Simulation summary

crystal & symmetry & functional & result \\
\hline
Zr$_{2}$TaAl & P4/mmm, tetragonal & DFT-r2SCAN & nearest neighbours (Zr–Ta) 2.96 Å; nearest neighbours (Zr–Al) 2.97 Å \\
Sc$_{4}$Co$_{3}$Pt & Pmmm, orthorhombic & DFT-r2SCAN & wavelength (dip in reflectance) 520 nm; reflectance (dip in reflectance) 43 % \\
cubic Ca$_{3}$AsN & - & DFT-HSE06 & computed band gap 1.50 eV \\
Hg$_{3}$ZrSe$_{2}$Br$_{6}$ & P2$_{1}$/c, monoclinic & r2SCAN+rVV10 shifted to the HSE06 gap & onset of direct absorption at 1 per μm 3.27 eV; computed onset above band gap 0.23 eV; onset of direct absorption at 10 per μm 3.56 eV; direct absorption at 589 nm 0.00 per μm; efficiency of an ideal solar cell 0.5 μm thick by direct absorption 2.2 % \\